## arsenopyrite FeAsS, (001) face, 8.0 Å film
GGA-PBE results
remark: doubtful
average distance from each atom to its closest neighbor: 2.209 angstrom
slab thickness between the outermost nuclei: 6.177 angstrom
minimum interatomic distance: 2.129 angstrom

## In5Sn (space group C2/m), (010) surface, 6.8 Å film
GGA-PBEsol results
remark: doubtful
average distance from each atom to its closest neighbor: 3.177 angstrom

## CoNiGe2 (space group Pmn21), (100) face, 3.4 Å film
GGA-PBE results
average distance from each atom to its closest neighbor: 2.315 angstrom
slab thickness between the outermost nuclei: 2.346 angstrom
minimum interatomic distance: 2.315 angstrom

## α-WP2, (110) face, 11.6 Å film
GGA-PBEsol results
average distance from each atom to its closest neighbor: 2.369 angstrom
slab thickness between the outermost nuclei: 10.70 angstrom
minimum interatomic distance: 2.183 angstrom

## ordered InAs0.5Sb0.5 (space group R-3m), (11-20) face, 6.2 Å film
GGA-PBE results
average distance from each atom to its closest neighbor: 2.826 angstrom
slab thickness between the outermost nuclei: 4.407 angstrom
minimum interatomic distance: 2.744 angstrom

## AuAg6 (space group R-3), (11-20) face, 11.4 Å film
GGA-PBEsol results
average distance from each atom to its closest neighbor: 2.796 angstrom
slab thickness between the outermost nuclei: 10.50 angstrom
minimum interatomic distance: 2.724 angstrom

## tetragonal perovskite SrHfO3, (100) face, 5.7 Å film
GGA-PBEsol results
average distance from each atom to its closest neighbor: 2.076 angstrom
slab thickness between the outermost nuclei: 4.689 angstrom
minimum interatomic distance: 1.915 angstrom

## CoFe (space group Cmmm), (100) face, 9.9 Å film
GGA-PBE results
average distance from each atom to its closest neighbor: 2.412 angstrom
slab thickness between the outermost nuclei: 8.444 angstrom
minimum interatomic distance: 2.376 angstrom

## TaSi2 (space group I4/mmm), (001) face, 8.2 Å film
GGA-PBEsol results
average distance from each atom to its closest neighbor: 2.542 angstrom
slab thickness between the outermost nuclei: 6.329 angstrom
minimum interatomic distance: 2.529 angstrom

## MgCdZn2O4 (space group P3m1), (11-20) face, 6.7 Å film
GGA-PBE results
average distance from each atom to its closest neighbor: 1.960 angstrom
slab thickness between the outermost nuclei: 5.630 angstrom
minimum interatomic distance: 1.891 angstrom

## ordered Hf0.5Ti0.5Si (space group Pmn21), (100) face, 5.6 Å film
GGA-PBE results
average distance from each atom to its closest neighbor: 2.495 angstrom
slab thickness between the outermost nuclei: 3.963 angstrom
minimum interatomic distance: 2.396 angstrom

## TaN (space group P63/mmc), (10-10) surface, 5.1 Å film
GGA-PBE results
average distance from each atom to its closest neighbor: 2.142 angstrom
slab thickness between the outermost nuclei: 3.821 angstrom
minimum interatomic distance: 2.128 angstrom